LiNi2IO6 (R3), neutral I vacancy, 40-atom cell by LDA+U (remark: doubtful: the run may have ended in a false, metastable or unconverged electronic or spin state) → total spin moment per cell 2.999 μ_B
MgGa₂SnN₄ (Pm, no. 6), neutral Mg-on-Sn antisite, simulation box of 32 atoms by DFT-r2SCAN → total spin moment per cell 1.964 μ_B, highest spin moment of any atom 0.656 μ_B
Bi₃TaO₇ (C222₁, no. 20), W substitutional on Ta, 1 out of 4 by r2SCAN+D3(BJ) → total spin moment per cell 1 μ_B
Cs₂PbTe₂ (C2/c, no. 15), I substitutional on Te, 1 out of 12 by DFT-PBEsol → total spin moment per cell 1 μ_B, highest spin moment of any atom 0.235 μ_B
Ba2ZrSnO6 (Fm-3m), Bi substituting for Sn, 1 in 4 by rVV10 (remark: doubtful) → total spin moment per cell 0.406 μ_B, highest spin moment of any atom 0.084 μ_B
Ac₂SH₄ (R3̄m, no. 166), neutral H vacancy (11-fold site), simulation box of 49 atoms by DFT-PBEsol → total spin moment per cell 1 μ_B, highest spin moment of any atom 0.033 μ_B
MgHfNi2Bi2 (Fdd2), neutral Hf interstitial, 24-atom cell by TM (remark: doubtful) → total spin moment per cell 0.462 μ_B, highest spin moment of any atom 0.166 μ_B
Ca₄LaB₃O₁₀ (Cm, no. 8), Cl substitutional on O (site 2 of 6), 1 out of 20 by DFT-PBEsol → total spin moment per cell 1 μ_B, highest spin moment of any atom 0.108 μ_B
Ra2FeTaO6 (Fm-3m), neutral Ra vacancy, 40-atom cell by MS1 (remark: not the ground state) → total spin moment per cell 18 μ_B, highest spin moment of any atom 3.838 μ_B
M-type GdTaO₄, Bi substitutional on Gd, 1 out of 4 by N12 → total spin moment per cell 21 μ_B, highest spin moment of any atom 6.753 μ_B
BaAlGeF (P4/nmm, no. 129), neutral interstitial Cu, simulation box of 32 atoms by DFT-HSE06 (remark: doubtful) → total spin moment per cell 0.500 μ_B, highest spin moment of any atom 0.032 μ_B
KLaTi₂O₆ (P4/mmm, no. 123), N substitutional on O (site 3 of 3), with 8.33% nitrogen by DFT-PBEsol → total spin moment per cell 1 μ_B, highest spin moment of any atom 0.445 μ_B
monoclinic double perovskite MgLa₂HfO₆, N substitutional on O (site 3 of 3), with 4.17% nitrogen by DFT-r2SCAN → total spin moment per cell 1 μ_B, highest spin moment of any atom 0.686 μ_B
HoBi2O4Cl (P4/mmm), Ca substituting for Ho, 1 in 4 by DFT-PBEsol → total spin moment per cell 13 μ_B, highest spin moment of any atom 3.993 μ_B
Cs2MnCl6 (Fm-3m), neutral Mn interstitial, 36-atom cell by vdW-DF-cx → total spin moment per cell 19 μ_B, highest spin moment of any atom 4.014 μ_B
RbScIn2Cl6 (R3), neutral In vacancy (site 1 of 2), 30-atom cell by PBEsol+SOC → total spin moment per cell 1.001 μ_B, highest spin moment of any atom 0.368 μ_B, magnitude of the largest atomic orbital magnetic moment 0.001 μ_B
HfSn3S6Se2 (P3m1), neutral Sn interstitial, 36-atom cell by r2SCAN+rVV10 (remark: doubtful: the moment doesn't fit the electron count, so bands are partly filled on this k-mesh) → total spin moment per cell 0.584 μ_B, highest spin moment of any atom 0.041 μ_B
Ba₂ZrCrO₆ (Fm3̄m, no. 225), Nb substitutional on Cr, 1 out of 4 by DFT-HSE06 → total spin moment per cell 7 μ_B, highest spin moment of any atom 2.359 μ_B
Ag2FeSiS4 (Pc), Bi substituting for Si, 1 in 4 by mBEEF → total spin moment per cell 17 μ_B, highest spin moment of any atom 3.560 μ_B
chalcopyrite ZnSiAs₂, Co substitutional on Si, 1 out of 10 by DFT-PBEsol → total spin moment per cell 1 μ_B, highest spin moment of any atom 0.749 μ_B
ramsdellite TiO₂, Mg substitutional on Ti, 1 out of 8 by AM05 → total spin moment per cell 2 μ_B, highest spin moment of any atom 0.459 μ_B
Rb₂LiAlF₆ (P3̄m1, no. 164), Si substitutional on Al, 1 out of 6 by r2SCAN+D3(BJ) (remark: doubtful) → total spin moment per cell 0.155 μ_B, highest spin moment of any atom 0.004 μ_B
hexagonal LiO (P63/mmc), Hf substituting for Li (site 2 of 2), 1 in 16 by PBEsol+SOC → total spin moment per cell 3.003 μ_B, highest spin moment of any atom 0.369 μ_B, magnitude of the largest atomic orbital magnetic moment 0.005 μ_B
MoCuAl₂ (P4/mmm, no. 123), neutral Mo-on-Cu antisite, simulation box of 32 atoms by DFT-HSE06 (remark: doubtful) → total spin moment per cell 6.486 μ_B